According to HSE06 hybrid DFT, Bi2BaF8 [C2/m, monoclinic] has a ΔHf of -2.90 eV atom⁻¹.

At the r2SCAN+D4 level, AgCuCl4 [P-1] shows a ΔHf of -0.65 eV atom⁻¹.

According to r2SCAN+rVV10, CaHfO4H2 [Fdd2, orthorhombic] has a ΔHf of -2.72 eV atom⁻¹.

According to r2SCAN meta-GGA, NiScP [P-6m2, hexagonal] has a ΔHf of -1.26 eV atom⁻¹.